1. In24.5W7.3Mg4.8O63.4 glass: r2SCAN+rVV10 (remark: a learned potential made the glass) density 6.668 g/cm³, Young's modulus 91.7 GPa, mean coordination of the cations 5.54, mean bond length 2.089 Å, formation energy -2.03 eV/atom
2. Si21.9Ca14Y7.9O29.8N26.5 glass: r2SCAN+rVV10 (remark: a learned potential made the glass) density 3.345 g/cm³, Young's modulus 109 GPa, mean coordination of the cations 4.97, mean bond length 2.120 Å, formation energy -2.37 eV/atom